Computed values

Formula; Space group; Case; Method; Remark; Result
Ni2Si (dinickel silicide); Pnma, #62; Y_Ni center, most stable of the symmetry-inequivalent sites; optB86b-vdW on r²SCAN geometries; not checked against measurements; solution energy (against bulk Y and bulk Ni) 1.75 eV
the reaction SiH4* → SiH3* + H* on Ni/Si-terminated NiSi(111) precovered with 1.3 iPr-amd per nm²; -; 1.54 nm² cell, iPr-amd: N,N'-diisopropylacetamidinate; rev-vdW-DF2; "this method missed its lab check on clean surfaces' barriers; an adsorbed state may be short-lived; no saddle was found on the path"; energy of the proposed path's top above the adsorbed reactant 0.16 eV
SiC (carborundum); F-43m, #216; Si-site As in the core of the 90° Si-core Shockley partial, Burgers vector 1/6⟨112⟩, line along ⟨110⟩, glide plane (111), core structure: glide set, with the double-period reconstruction, one defect per 12.3 Å of line; DFT (r2SCAN); -; "distance from As to its nearest atom (at the core, charge +1) 1.92 Å; Löwdin charge of As (at the core, charge +1) 0.82 e; distance of its best site from the core's centre (charge +1) 2.8 Å; excess Voronoi volume of its best site in the clean core (charge +1) 13.0 %"
Mo2C (molybdenum hemicarbide); Pbcn, #60; solute Sn atoms, Δμi ≤ 0 and vacancy E_f ≥ 0 as the only bounds on the rich limits, no limits from other compounds; DFT (r2SCAN); not checked against measurements; "equilibrium activation energy of diffusion as an interstitial, from its most stable site (Mo-rich) 5.31 eV; equilibrium activation energy of diffusion as an interstitial, from its most stable site (C-rich) 5.56 eV"
the sixth transition state in the aqueous cleavage of the Si-N bond of Si(NH2)2(OH)-N(SiH3)2 (a cluster model of silicon nitride) by HF with H3PO4; -; "3 further explicit waters, etchant at 1 mol/L, its parts already together, associative path; at this point: 2 H transfers"; B3LYP-D4/C-PCM; -; "Si-N distance (bond to the leaving group) 1.877 Å; magnitude of the imaginary frequency 566 cm-1"
the reaction PF* → F* + P* on Mo/Si-terminated tetragonal MoSi2(110); -; -; RPBE//rev-vdW-DF2; the saddle is mainly another motion than the bond's breaking; activation barrier from the adsorbed reactant 0.18 eV
gas-phase reaction GaH2Me → GaH2 + Me; -; -; a collision-limit estimate on PBE0-D3(BJ); not checked against measurements; "log10 of an upper bound on the high-pressure rate constant in s⁻¹ (200 °C) -16.6; log10 of an upper bound on the high-pressure rate constant in s⁻¹ (300 °C) -10.6; log10 of an upper bound on the high-pressure rate constant in s⁻¹ (400 °C) -6.4"
Si(100)-(2×1), with one OH and one H on each dimer, and every OH on the same side of the row; -; "band of the bend of OH bonded to Si (mixed with the Si-O stretch of OH bonded to Si; motion of the slab's own bonds; 4 modes per cell), 1.2 nm² cell"; DFT-PBEsol; -; harmonic wavenumber (intensity-weighted mean) 890 cm-1
gaseous GeH(NH2)3; -; name: triaminogermane; binary-encounter-Bethe (BEB) theory on Hartree-Fock orbitals with an ωB97M-V threshold; this method missed its lab check; peak total electron-impact ionization cross section 11.1 Å²
GaAs(100)-(2×2), ending in As dimers with one H each; -; "N atom (in C5H16NSi, which has no bond to the surface; bonded to H, 2 C and Si) of reacted SiMe3(NMe2) (turned into C5H16NSi (with H from the slab, with no bond to the surface)), areal coverage of 0.78 per square nanometer"; HSE06 ΔSCF on r²SCAN+rVV10 geometries; "not checked against measurements; other products may be lower"; core-level N 1s binding-energy shift (relative to N bonded to 2 C and Si in gaseous SiMe3(NMe2)) 2.43 eV
B4 zinc monoxide; -; Na_Zn–Ag_Zn pair, charge 0, spin 1, about Cs symmetry, nucleus: Zn with 4 O at 1.95 to 1.96 Å, 3.35 Å from the atom with the most spin, mean of 2 alike; hybrid DFT (HSE06); the isotropic part lacks core polarization; "principal ⁶⁷Zn hyperfine value (smallest in size) -4.61 MHz; principal ⁶⁷Zn hyperfine value (middle in size) -5.30 MHz; principal ⁶⁷Zn hyperfine value (largest in size) -6.92 MHz"
amorphous In-Ga-Zn oxide (In:Ga:Zn = 3:1:1); -; "O atom (bonded to 1 In and 2 Ga; 3.78 Å from the defect) at interstitial H (charge -1; as a hydroxyl; nearest metals Ga at 2.4 Å, In at 2.5 Å, In at 2.6 Å, Ga at 2.9 Å and In at 3.1 Å)"; LAK on r²SCAN geometries; "such values missed their lab check; a learned potential made the glass; it may ionize in a larger cell; metals trap two of the electrons, and in HSE06 such forms are almost never as stable as charge +1; includes a lasting rearrangement of the glass"; quadrupole coupling C_Q of ¹⁷O 4.83 MHz